Calculated properties

Q: What does r²SCAN give for the (10-10) surface of hexagonal Mn3Sn (P63/mmc)?
A: The E$_{surf}$ is 1.04 J/m2.